{"formula": "rhombohedral Li2IrOsO6", "sg": "R-3", "case": "-2% biaxial strain in the (0001) plane", "xc": "PBE", "volume [Å³/atom]": 9.9}
{"formula": "cubic HfH2", "xc": "r2SCAN", "density of states within about 0.2 eV of the Fermi level [states/eV per atom]": 0.391, "mean Fermi velocity [10⁵ m/s]": 2.914}
{"formula": "orthorhombic VW2NbS8", "sg": "Pmm2", "case": "+2% uniaxial strain along [100]", "xc": "PBE", "density of states within about 0.4 eV of the Fermi level [states/eV per atom]": 0.288, "spin polarisation near the Fermi level [%]": -17.59, "largest spin moment on one atom [μB]": 1.162}
{"formula": "cubic perovskite CsPbBr3", "case": "-1.6% uniaxial strain along [111]", "xc": "PBEsol", "theoretical band gap [eV]": 1.37}
{"formula": "orthorhombic Pd3Nb2Se8", "sg": "Pbam", "case": "at 3 GPa", "xc": "PBEsol", "volume [Å³/atom]": 20.3}
{"formula": "trigonal SbBN2", "sg": "P3m1", "case": "at 4 GPa", "xc": "PBE", "density of states within about 0.2 eV of the Fermi level [states/eV per atom]": 0.236, "mean Fermi velocity [10⁵ m/s]": 4.581}
{"formula": "rhombohedral AgBiSe2", "case": "+3.6% uniaxial strain along [11-20], other dimensions held", "xc": "MACE-MPA-0 (machine-learned potential)", "energy relative to the unstrained cell [meV/atom]": 7.621, "uniaxial stress, positive in tension [GPa]": 2.594}
{"formula": "CuPt-ordered In0.5Al0.5P", "sg": "R3m", "lab value": "In0.5Al0.5P (alloy, F-43m): smallest direct gap = 2.61 eV (film, 6e+17 carriers per cm³, p-type cladding layer in laser structure, photoreflectance)", "xc": "LDA", "theoretical band gap [eV]": 1.25}
{"formula": "orthorhombic BaTiO3", "sg": "Amm2", "case": "-0.75% uniaxial strain along [001]", "lab value": "BaTiO3 (P4mm): band gap = 3.3 eV (n-type)", "xc": "LDA", "theoretical band gap [eV]": 1.89}
{"formula": "rhombohedral Ti2Pt2GeSi", "sg": "R3m", "case": "+2% biaxial strain in the (11-20) plane", "xc": "PBEsol", "remark": "doubtful", "mean electron mass [m_e]": 0.52}
{"formula": "Ni2AgCu3", "sg": "Pm", "case": "+2.4% biaxial strain in the (001) plane, other dimensions held", "xc": "PET-OMat-S (machine-learned potential)", "energy relative to the unstrained cell [meV/atom]": 14.47, "mean in-plane stress, positive in tension [GPa]": 7.282}
{"formula": "hexagonal Ag2GaAlO4", "sg": "P-6m2", "xc": "MACE-MPA-0 (machine-learned potential)", "bulk modulus [GPa]": 148}